Simulation summary

At the a mean-field microkinetic model on RPBE//rev-vdW-DF2 (worse than guessing on published processes) level, thermal ALD of Ru on Ru(0001) from Ru(PF3)5, then O3 (doses: 10 Pa for 2 s then 100 Pa for 10 s, with 5 s purges) (remark: this model missed its lab check; etching; that may be false, as this functional puts deposition too far uphill; etching may be this functional's error) shows a net areal density of Ru atoms added per cycle at 400 °C of -1.1 atoms/nm².
According to a mean-field microkinetic model on RPBE//rev-vdW-DF2 (worse than guessing on published processes), thermal ALD of RuSi on Ru/Si-terminated CsCl-type RuSi(110) from Ru(CO)5, then Si2H6 (doses: 10 Pa for 2 s then 100 Pa for 10 s, with 5 s purges) (remark: this model missed its lab check; growth from the precursor alone may be false; the model has no sink for the precursor's carbon, so any that stays limits growth; unlimited, CVD-like growth from an endless supply of gas, off the film's composition, with solid SiC favoured) has a net areal density of Ru atoms added per cycle at 100 °C of 3.8 atoms/nm² and a net areal density of Si atoms added per cycle at 100 °C of 5.7 atoms/nm².